First-principles data

With vdW-DF-C09, we obtain for ordered Mo₀.₇₅W₀.₂₅O₃ [Cm] (remark: doubtful: it includes the strain energy of another functional's geometry) an E_mix (ref. MoO₃ and WO₃, both P21/m) of 1.391 meV/atom.
With HISS, we obtain for Ge₄Sn₂SeTe₅ [Cm] (remark: doubtful: the cells may differ in a second way, such as a distortion that only some of them made, so their differences needn't come from the stated change) a hole effective mass mh* harmonically averaged over directions of 0.269 m0.
Calculations on Y₄Po₃Te [Pm3̄m] with PET-MAD-S 1.6 (machine-learned potential) yield a maximum phonon frequency at Γ (simulation cell) of 146.9 1/cm.
With vdW-DF-cx, we obtain for Cu₂LaSbO₂SSe [Imm2] a calculated Eg of 1.28 eV.
With HSE06, we obtain for the (100) surface of In2Ga2AlSb5 [I-4m2] (6.7 Å film) a specific surface energy of 0.52 J/m^2.
With r²SCAN, we obtain for Mg2YPd4Zn [R-3m] an electronic density of states near the Fermi level (within about 0.4 eV) of 0.404 states/eV per atom.
Calculations on the (112̄0) face of RbAlPH [P6₃mc] (4.0 Å thin film) with HSE06 yield a valence band maximum below the vacuum level of 4.13 eV.
Calculations on a neutral Te monovacancy (V_Te) (site 3 of 3) in ordered MoReS₂.₅Te₁.₅ [Pm] (simulation box of 48 atoms) with r2SCAN+rVV10 yield an average nearest-neighbor outward relaxation at the defect site of -0.123 angstrom and a greatest distance moved by any host atom of 0.375 angstrom.
Calculations on a neutral Ga vacancy (next to 1 As and 3 P) in Ga5NP2As2 [Imm2] (30-atom cell) with HSE06 yield a calculated largest energy gap near the Fermi level of 0.995 eV and a calculated E_gap (HOMO-LUMO) of 0.000 eV.
Calculations on In-site Pb (Pb_In) in Ni₂Au₂In [C2/c] (1 in every 6 substituted) with r²SCAN yield an electronic density of states near the Fermi level (within about 0.4 eV) of 0.627 states/eV per atom.
With PBEsol, we obtain for O-site N (N_O) (5-fold site) in YbCrO₃ orthochromite (1 in every 24 substituted) a cell length a of 5.487 angstrom, a length of lattice vector b of 7.403 angstrom, a c-axis length of 5.115 angstrom, an avg. dopant–NN distance (2 neighbors) of 1.857 angstrom and a per-atom volume change ΔV/V0 of -0.118 %.
With HSE06+D3(BJ), we obtain for a sheet of β-TeI [C2/m] (1 layer) a valence band maximum below the vacuum level of 6.38 eV.